O_i close to the Si(110)–SiO2 boundary, 1.2 Å into the Si from interface 2, bonded to 2 Si at charge 0, bonded to 2 Si at charge -2 | HSE06 (remark: one site in one model) | total spin magnetisation in charge state 0: 0.00 μ_B | nearest-neighbor distance of the O atom, to Si, charge state 0: 1.608 Å | IAO atomic charge of O for the defect in charge state 0: -0.90 e
gaseous Ge(vinyl)4, name: tetravinylgermane | binary-encounter-Bethe (BEB) theory on G0W0 levels//ωB97X-D3(BJ) (remark: not checked against measurements) | σ_ion (total, electron impact, 10 eV): 0.0376 Å² | σ_ion (total, electron impact, 12 eV): 1.49 Å² | σ_ion (total, electron impact, 15 eV): 4.40 Å² | σ_ion (total, electron impact, 20 eV): 9.96 Å² | σ_ion (total, electron impact, 30 eV): 18.0 Å² | σ_ion (total, electron impact, 50 eV): 23.9 Å²
amorphous In-Ga-Zn-O (In:Ga:Zn = 1:3:2), H atom (neighbours Ga at 1.57 Å (which has 3 O), Zn at 2.08 Å (4 O); nearest O at 2.53 and 2.82 Å) at an O vacancy holding one H (charge +1; as H on metal; the missing O was bonded to 2 Ga and 1 Zn; nearest metals Ga at 1.8 Å, Zn at 2.0 Å, Ga at 2.8 Å, Zn at 3.3 Å and Ga at 3.5 Å) | HSE06 on r2SCAN geometries (remark: such values missed their lab check, which had only other elements; a learned potential made the glass; includes a lasting rearrangement of the glass) | ²H QCC (C_Q): 0.081 MHz | quadrupolar asymmetry: 0.15
OH/Si(100)-(2×1)-Br (one Br bonded to each dimer atom), coverage 0.85 per nm², intact | r2SCAN+rVV10 (remark: not checked against measurements; a bond of the surface opens) | E_ads (negative for stable adsorption): -2.58 eV
(0001)-oriented β-Si3N4 with 6.0 NH2 and 6.0 NH surface species per nm², band of the Si-N stretch of NH2 bonded to Si (mixed with the motion of the slab's own bonds; the higher in wavenumber of 2 such; 2 modes per cell) at the reacting site after the step N-HfCl(NH2)2* + NH3 → N-Hf(NH2)3* + HCl (earlier: HfCl4 binds at N-H and loses Cl as HCl, then NH3 replaces the grafted group's Cl with NH2, releasing HCl (twice)), 1.5 nm² cell | r2SCAN+rVV10 (remark: the product may have lower forms; less sure, as it couples to atoms that were held) | weight of the assigned motion in the band: 56 %
OH-terminated amorphous InGaZnO4 (6.9 OH nm⁻²), band of the In-O stretch of OH bonded to Hf and In (one mode per cell) at the reacting site after the step O-HfCl3* + H2O → O-HfCl2(OH)* + HCl (earlier: HfCl4 binds at O-H and loses Cl as HCl), 1.2 nm² cell | r2SCAN+rVV10 (remark: such values missed their lab check in r2SCAN+rVV10; one small patch, and a learned potential made the glass; other bonds also changed, which the equation doesn't show; the product may have lower forms) | ω_harm: 498 cm⁻¹ | harmonic vibrational frequency upon H-to-D isotopic substitution: 472 cm⁻¹
a shorted capacitor of wurtzite AlN (0001) between Ru(0001) electrodes, 8 cation planes thick, hcp Ru strained to fit the film, abrupt single-domain model, with 1/3 N removed for each outermost cation at its top interface, polarized away from the top interface | PBEsol on r2SCAN+rVV10 geometries (remark: the same calculation in HSE06 missed its lab check) | electron barrier height for polarization directed away from the interface: 1.91 eV | φBn at the interface where P points from the film into the electrode: 2.69 eV | p-type Schottky barrier with polarisation pointing away from the interface: 2.32 eV | depth of the valence-band maximum below the electrode Fermi level (P toward the interface): 1.55 eV
rhombohedral TiBaO3 [R3m], sodium replacing titanium, with the pure elements as reservoirs | HSE06 (remark: a hybrid suits this metal reservoir poorly; not checked against measurements) | E_form (EF at midgap): 6.88 eV | ground-state defect charge for EF − EV = Eg/2: -3 e | energy of formation for net charge 0 with the electron chemical potential at the VBM: 10.50 eV | energy of formation for net charge -1 with the electron chemical potential at the VBM: 10.83 eV | energy of formation for net charge -3 with the electron chemical potential at the VBM: 13.12 eV
In-Zn-O in the amorphous phase (In:Zn at. ratio 1:5), O atom (bonded to 4 Zn; 2.61 Å from the defect) at an O vacancy with one H 2.6 Å away (charge +1; as H on metal; the missing O was bonded to 1 In and 3 Zn; the metals nearest to the vacant site are Zn at 2.4 Å, Zn at 2.6 Å, Zn at 2.7 Å, In at 2.9 Å and Zn at 3.1 Å) | HSE06 on r2SCAN geometries (remark: such values missed their lab check; a learned potential made the glass; includes a lasting rearrangement of the glass) | nuclear quadrupole coupling constant C_Q of ¹⁷O: -2.60 MHz
α-Al2O3 [R-3c], Sc on Al's site, charge +1, spin 1/2, about C1 symmetry, nucleus: O with 3 Al at 1.85 to 1.95 Å and 1 Sc at 2.04 Å, 2.49 Å from the atom with the most spin | PBEsol on HSE06 geometries | isotropic hyperfine interaction with the oxygen-17 nucleus: -4.81 MHz | uniaxial hyperfine constant b of the oxygen-17 nucleus (A∥ = a + 2b): -11.0 MHz | ¹⁷O quadrupolar coupling constant CQ: 1.53 MHz | spin density integrated over the atom's Voronoi cell: 0.067 electrons
In-Zn-O in the amorphous phase (In:Zn at. ratio 1:3), In atom (bonded to 5 O; 2.98 Å from the defect) at an O vacancy holding two H (charge +2; as one H on metal and a hydroxyl; the missing O was bonded to 1 In and 3 Zn; nearest metals In at 1.9 Å, Zn at 2.2 Å, Zn at 2.2 Å, Zn at 2.3 Å and In at 3.3 Å) | r2SCAN (remark: such values missed their lab check, which had only other elements; a learned potential made the glass; the sign means little, as η is near 1) | C_Q(¹¹⁵In): 84 MHz | quadrupolar asymmetry: 0.90
cubic diamond (C), substitutional mercury, charge 0, spin 1, about C2v symmetry, nucleus: C with 4 C at 1.52 to 1.55 Å, 2.28 Å from the atom with the most spin, mean of 6 alike | DD-PBE0 on HSE06 geometries | isotropic HFCC for ¹³C: 15.9 MHz | dipolar part of the ¹³C hyperfine interaction, (A∥ − A_iso)/2: 2.25 MHz | spin density integrated over the atom's Voronoi cell: 0.034 electrons
CH3OH* on Ru(0001) at an acac precoverage of 2.5 nm⁻², 1.59 nm² cell, acac: acetylacetonate | rev-vdW-DF2 (remark: this method missed its lab check on clean surfaces) | adsorption energy (negative values indicate binding): -0.83 eV
AlI* dissociation to Al* and I* on Al-terminated Ni2Al3(10-11) | optB88-vdW//rev-vdW-DF2 (remark: this method puts whole depositions too far uphill) | reaction energy at infinite separation of the adsorbed species: -0.46 eV
isolated slab with 6 metal-atom layers built from bulk P21/c Hf0.5Zr0.5O2 in the (111) orientation, Hf and Zr in alternate planes, bare, doped with 1 Ti for Hf per 49 Å² cell, dopants in the second cation layer | r2SCAN+rVV10 (remark: not checked against measurements) | dopant solution energy (rutile TiO2 consumed, monoclinic HfO2 formed): 0.156 eV per Ti | change in E_vac(dopant side) − E_vac(far side) due to doping: 0.13 eV
otherwise clean GaSb(110), reaction In(CH3)2* → InCH3* + CH3(g) (desorption of a radical) at a surface Sb atom, 1.58 nm² cell | HSE06-D3(BJ)//r2SCAN+rVV10 (remark: not checked against measurements; its electronic state is in doubt) | calculated desorption energy: 2.40 eV
clean monoclinic HfO2(-111) surface, band of the Hf-Cl stretch of Cl bonded to Hf (one mode per cell) at the reacting site after the step HfCl3* → HfCl2* + Cl* (earlier: HfCl4 dissociates at its bond to Cl), 1.3 nm² cell | r2SCAN+rVV10 (remark: such values missed their lab check in r2SCAN+rVV10; the product may have lower forms; less sure, as it couples to atoms that were held) | ω_harm: 390 cm⁻¹
h-BN, oxygen–aluminum complex (O(N)–Al(B)), at the measured lattice, charge 0, spin 1/2, about Cs symmetry, nucleus: B with 3 N at 1.44 to 1.45 Å, 2.56 Å from the atom with the most spin, mean of 2 alike | r2SCAN on HSE06 geometries (remark: in a test radical the isotropic part was over 25% off the all-electron value) | isotropic component of the boron-11 hyperfine interaction: 0.24 MHz | dipolar hyperfine coupling T of ¹¹B (A∥ = a_iso + 2T): -1.22 MHz
4H-SiC [P63mc], phosphorus–gallium complex (P(Si)–Ga(Si)), in its lowest form at each charge | HSE06 (remark: not checked against measurements) | change in defect formation energy at -1.5% volumetric strain under hydrostatic deformation, charge state 0: 35 meV | change in defect formation energy at +1.5% volumetric strain under hydrostatic deformation, charge state 0: -34 meV | E_form(ε_biax = -2%) − E_form(ε_biax = 0), (001) plane, q = 0: 80 meV | E_form(ε_biax = +2%) − E_form(ε_biax = 0), (001) plane, q = 0: -85 meV | formation enthalpy change of the defect in charge state 0 with uniaxial loading along [100] to -1% strain, preferred orientation: 15 meV | formation enthalpy change of the defect in charge state 0 with uniaxial loading along [100] to +1% strain, preferred orientation: -19 meV
fivefold site of GaF3(01-12), reaction Ga* + F* + CF3COOH(g) → Ga(CF3COO)* + HF(g) at a top Ga atom (originally bonded to 5 F), 2.01 nm² cell | ωB97M-V//r2SCAN+rVV10 (remark: not checked against measurements) | ligand uptake energy (negative = exothermic): -1.07 eV
wurtzite AlN [P63mc], calcium–boron complex (Ca(Al)–B(Al)), charge 0, spin 1/2, about Cs symmetry, nucleus: N with 1 B at 1.44 Å, 2 Al at 1.89 Å and 1 Ca at 2.25 Å, 3.36 Å from the atom with the most spin | DD-PBE0 on HSE06 geometries | ¹⁴N Fermi contact hyperfine constant: 1.23 MHz | ¹⁴N dipolar HFCC A_dip (A∥ = A_iso + 2A_dip): 1.36 MHz | ¹⁴N quadrupole coupling constant e²qQ/h: 0.99 MHz | spin density integrated over the atom's Voronoi cell: 0.023 electrons
TiC [Fm-3m], interstitial fluorine, most stable site, F takes a site of C and pushes that atom out, F next to 6 Ti and 1 C, host C displaced off the lattice sites, F taken from F2 gas | r2SCAN+rVV10 on rescaled r2SCAN geometries (remark: not checked against measurements) | solution energy E_sol excluding zero-point energy: -0.91 eV | solution energy including r2SCAN zero-point energy: -0.88 eV
SiH3SiH2(ads) on Si-terminated t-WSi2(112) (Br precoverage = 6.4 nm⁻²), 1.24 nm² cell | rev-vdW-DF2 (remark: the surface itself rearranges; an adsorbed state may be short-lived; the layer has a lower arrangement that the search missed) | d_min(Si–W), adsorbate Si to surface W: 2.59 Å | shortest bond between an Si atom of the adsorbate and an Si atom of the surface: 2.60 Å | d_min(H–Si), adsorbate H to surface Si: 1.69 Å | longest silicon-hydrogen bond length in the adsorbate: 1.68 Å | Si–Si bond distance in the adsorbate: 2.39 Å
bixbyite In2O3 [Ia-3], nitrogen–magnesium complex (N(O)–Mg(In)), charge +1, C1 symmetry, local vibrational mode: the highest of 2, mainly a stretch of O-N | r2SCAN (remark: its lab check passed, but had no case like this) | ν_harm(¹⁵N) − ν_harm(¹⁴N) for isotopic substitution of the defect N: -18.8 cm⁻¹ | harmonic wavenumber shift Δν for ¹⁸O-for-¹⁶O substitution at one oxygen atom 1.38 Å from the defect's nitrogen: -24.8 cm⁻¹
gaseous Fe(iPr-amd)2, name: bis(N,N'-diisopropylacetamidinato)iron | G0W0@ωB97X-D3(BJ)//ωB97X-D3(BJ) (remark: not checked against measurements) | ionization energy of occupied level 25, counted from the highest, degenerate levels grouped: 12.5 eV | ionization energy of occupied level 26, counted from the highest, degenerate levels grouped: 12.5 eV | ionization energy of occupied level 27, counted from the highest, degenerate levels grouped: 13.1 eV | ionization energy of occupied level 28, counted from the highest, degenerate levels grouped: 13.2 eV | ionization energy of occupied level 29, counted from the highest, degenerate levels grouped: 13.4 eV | ionization energy of occupied level 30, counted from the highest, degenerate levels grouped: 13.4 eV
NiSi2 [Fm-3m], tungsten diffusion by exchange with a vacancy, on Ni's site, paired with a vacancy of Ni | optB86b-vdW on r2SCAN geometries (remark: the same calculation in r2SCAN missed its lab check) | activation energy of diffusion at a fixed vacancy concentration: 2.96 eV
alpha-GaN, beryllium–aluminum complex (Be(Ga)–Al(Ga)), net spin 1 μB at charge 0 and 0 μB at charge -1 | HISS | configuration coordinate displacement ΔQ for the 0/-1 transition: 2.86 amu^½ Å | maximum atomic displacement between charge states 0 and -1: 0.48 Å
an O vacancy with added 2 H near the interface of amorphous ZrO2 on amorphous SiO2, 0.3 Å into the amorphous ZrO2 from interface 1 | TASK (remark: one site in one model; a metastable level in HSE06; the passivant doesn't stay bonded at the defect; the defect moves or rebonds away from this site; the same calculation in HSE06 missed its lab check) | trap energy ET − EV for the +3/+2 transition, with respect to the a-ZrO2 valence band: 1.05 eV
Re_n cluster (n = 3) on silylated α-cristobalite SiO2(101) (OSiMe3 coverage 2.4 nm⁻², OH coverage 2.4 nm⁻²), lowest form found, unreacted with the surface | r2SCAN+rVV10 (remark: this method missed its lab check; may include a change of the surface itself; an atom lies within the surface; rests on an intact structure that is metastable against reacting with the surface) | formation energy per atom relative to the bulk metal: 5.02 eV | average energy per atom needed to remove all atoms of the cluster from the surface to vacuum as free atoms: 2.94 eV
O vacancy near the interface in HfO2/SiO2/Si(110), 0.4 Å into the amorphous SiO2 from interface 3, the second interface of SiO2 with HfO2, total charge 0, reaction: Si-Si + H2 → Si-H + H-Si | r2SCAN + harmonic transition-state theory (remark: one path at one site in one model; only H's modes are counted; no tunnelling; not checked against measurements) | kH/kD for the reverse reaction at 125 °C: 3.8 | kH/kD for the reverse reaction at 400 °C: 2.3
short-circuited Ag(110)/Hf0.5Zr0.5O2(001)/Ag(110) capacitor with a polar Pca2_1 film, 8 cation planes thick, ordered alloy, fcc Ag strained to fit the film, abrupt single-domain model, polarization counted from cubic fluorite | HSE06 band edges on the r2SCAN+rVV10 line-up (remark: this method missed its lab check; the electrode is strained by up to 6.8%; an electrode reconstructed) | electron barrier height for polarization directed away from the interface: 3.14 eV | φBn at the interface where P points from the film into the electrode: 2.67 eV | p-type Schottky barrier with polarisation pointing away from the interface: 2.65 eV | depth of the valence-band maximum below the electrode Fermi level (P toward the interface): 3.13 eV
product complex of the gas-phase ligand exchange Hf(N(CH3)2)3Cp + AlH3 → HfH(N(CH3)2)2Cp + AlH2(N(CH3)2), singlet | ωB97X-D3(BJ) | distance between the Hf and N atoms whose bond is broken in the reaction: 2.36 Å | Mayer bond order for the hafnium–nitrogen bond that undergoes cleavage in the reaction: 0.45 | distance between the Al and H atoms whose bond is broken in the reaction: 4.23 Å | Mayer bond order for the aluminum–hydrogen bond that undergoes cleavage in the reaction: 0.00 | r(Hf–H) for the bond made in the reaction: 1.87 Å | MBO(Hf–H) for the bond formed during the reaction: 0.97